CuAl in C2/m, random distribution of aluminum vacancies, 3.0 defects per 100 lattice sites, i.e. 6% of the Al sublattice / DFT (PBEsol) / typical spacing from one aluminum atom to the closest other aluminum atom 2.85 Å / typical d_NN(Al→Cu) 2.44 Å / typical spacing from one copper atom to the closest other copper atom 2.52 Å
indium gallium zinc oxide in R3m, P(Ga) defect, ordered host, 1×10²⁰ defects per cm³ in charge state +2, excluding free-carrier scattering / PBEsol (partly with r²SCAN force constants) + T-matrix and Boltzmann transport (remark: the same calculation in r2SCAN missed its lab check on dopants that give free carriers; the defect's scattering is probably a little low; the real, disordered material conducts heat much less well) / average phonon-defect relaxation rate 1/τ at 0.5 THz, force-constant change only 0.020 ns⁻¹ / average phonon-defect relaxation rate 1/τ at 1 THz, force-constant change only 0.24 ns⁻¹ / average phonon-defect relaxation rate 1/τ at 1.5 THz, force-constant change only 1.1 ns⁻¹ / average phonon-defect relaxation rate 1/τ at 2 THz, force-constant change only 4.0 ns⁻¹ / average phonon-defect relaxation rate 1/τ at 3 THz, force-constant change only 33 ns⁻¹ / average phonon-defect relaxation rate 1/τ at 4 THz, force-constant change only 62 ns⁻¹
Ru(Me-amd)(CO)2 adsorbed on Ru(10-15), Me-amd: N,N'-dimethylacetamidinate / rev-vdW-DF2 / longest intra-adsorbate Ru-C bond length 2.02 Å / longest intra-adsorbate C-O bond length 1.23 Å
the aqueous cleavage of the Si-N bond of Si(NH2)2F-NHSiH3 (a cluster model of silicon nitride) by HF2⁻, 6 further explicit waters, etchant at 1 mol/L, associative path / PBE0-D3(BJ)/SMD//B3LYP-D4 (remark: this method missed its lab check) / fourth transition-state free energy with respect to infinitely separated reactants (silicon–nitrogen bond cleavage, 25 °C) 19.2 kJ/mol / product-complex free energy at 25 °C, referenced to the free reactants -58.1 kJ/mol
heavily niobium-doped ZnO (P63mc, 2.78% of the zinc replaced, 1.2×10²¹ dopant atoms/cm³), periodic array of neutral dopants, at the undoped r2SCAN lattice, site symmetry m / r2SCAN meta-GGA (remark: not checked against measurements; another form is close in energy, and other methods may prefer it; dopant states pin the Fermi level, so the carrier count is an estimate) / difference in Fermi level depth in the conduction band (with SOC minus without, undoped host, rigid bands, equal electron count) 0.000 eV
pristine Ir(111), F atom (bonded to C; one of 2 alike) of intact adsorbed CF2, 0.98 nm⁻² coverage / RPBE ΔSCF on r²SCAN+rVV10 geometries (remark: its lab check passed, but had no case like this) / F 1s core-electron binding energy (CEBE) from E_F on a scale anchored to one measured line 685.35 eV
free-standing brookite TiO₂ nanosheet with (111) faces and 3 cation layers, 9.2 x 5.4 x 5.1 Å reference cell for hkl, uncovered surfaces / r²SCAN+rVV10 (remark: the same calculation in HSE06 missed its lab check; the k-mesh can miss a band edge) / ionization energy (IE) from the bulk VBM to the mean vacuum level of the two faces 7.47 eV
aluminum in Fm3̄m, defect pair of copper and off-center fluorine, each replacing one aluminum atom,, supercell with 108 lattice sites / RPBE on rescaled r²SCAN geometries (remark: the same calculation in r2SCAN missed its lab check on indium's pairs in Cu and Ag; takes r2SCAN's k-mesh correction, which is too large for this functional; may include binding to the vacancy beside F; may not be converged with the k-mesh) / binding energy of the lowest-energy configuration found (positive = attractive) 0.125 eV